Simulation summary

According to DFT-r2SCAN, monoclinic AgPt<sub>2</sub>Mo<sub>9</sub> [P2/m, monoclinic] has an a-axis lattice constant of 5.594 Å, a b of 3.958 Å and a c lattice constant of 8.843 Å. At the DFT-r2SCAN level, orthorhombic Rh<sub>5</sub>Nb [Cmmm, orthorhombic] shows an a-axis lattice constant of 3.850 Å, a b of 11.51 Å, a c lattice constant of 3.862 Å, a mass density of 11.79 g/cm^3, a mean distance to the closest neighbouring atom of 2.689 Å and a separation of the closest pair of atoms of 2.686 Å. According to DFT-r2SCAN, a Ti atom occupying a Zr lattice site (8-fold site) in hexagonal AlCuNiZr [P-6m2, hexagonal] (1 in 8) has an a-axis lattice constant of 4.133 Å, a c lattice constant of 7.950 Å, an average of the 8 shortest interatomic distances from the doping site of 2.644 Å and a change in cell volume per atom of -1.127 %. At the DFT-r2SCAN level, Ti4CuZn [P4/mmm] shows an a-axis lattice constant of 2.950 Å, a c lattice constant of 10.78 Å, a mass density of 5.670 g/cm^3, a mean distance to the closest neighbouring atom of 2.723 Å and a separation of the closest pair of atoms of 2.692 Å. At the DFT-HSE06 level, MgCdZnSe3 [P3m1] shows an a-axis lattice constant of 4.193 Å, a c lattice constant of 10.30 Å, a mass density of 4.649 g/cm^3, a mean distance to the closest neighbouring atom of 2.535 Å and a separation of the closest pair of atoms of 2.463 Å. At the DFT-r2SCAN level, triclinic Al<sub>4</sub>GaCu<sub>7</sub> [P-1, triclinic] shows an a-axis lattice constant of 4.643 Å, a b of 5.182 Å and a c lattice constant of 6.505 Å. At the DFT-r2SCAN level, rhombohedral Rh<sub>4</sub>VMg<sub>3</sub> [R-3m, rhombohedral] shows an a-axis lattice constant of 4.336 Å, a c lattice constant of 21.08 Å, a mass density of 7.773 g/cm^3, a mean distance to the closest neighbouring atom of 2.578 Å and a separation of the closest pair of atoms of 2.511 Å. At the DFT-PBEsol level, a Ga atom occupying an Au lattice site (next to 10 Au and 2 Sn) in ζ′-SnAu<sub>5</sub> (5% Ga) shows an a-axis lattice constant of 5.110 Å, a c lattice constant of 14.23 Å, an average of the 12 shortest interatomic distances from the doping site of 2.924 Å and a change in cell volume per atom of 0.081 %.